Formula	Symmetry	Theory	Remark	Bulk over shear modulus	Longitudinal sound speed [km/s]	Transverse sound speed [km/s]	Mean sound speed [km/s]	Debye temperature [K]	Minimum lattice thermal conductivity [W/(m K)]
Pd2Te	Pnma, orthorhombic	r²SCAN	metallic, and in good metals electrons carry most of the heat	6.38	3.68	1.32	1.50	168	0.49
AgAs4Cu3La2	P-4m2, tetragonal	r²SCAN	metallic, and in good metals electrons carry most of the heat	2.83	4.26	2.09	2.35	260	0.65
Mo2RuTe4	P-1, triclinic	r²SCAN+rVV10	-	1.75	3.30	1.88	2.09	212	0.46
strontium thiogallate (SrGa2S4)	I422, tetragonal	r²SCAN	-	1.59	4.49	2.62	2.91	301	0.65
Ag2InMgTe4	I-4, tetragonal	r²SCAN+rVV10	metallic, and in good metals electrons carry most of the heat	6.10	3.11	1.14	1.30	121	0.29
CuLa6Pd	I4/mmm, tetragonal	r²SCAN	metallic, and in good metals electrons carry most of the heat	2.16	3.01	1.61	1.80	170	0.35
Mg(NO3)2·2H2O	P2_1/c, monoclinic	r²SCAN+rVV10	-	1.44	4.90	2.94	3.25	458	1.3
Hf3S8Sr2	C2/m, monoclinic	r²SCAN+rVV10	-	2.80	4.20	2.07	2.32	236	0.54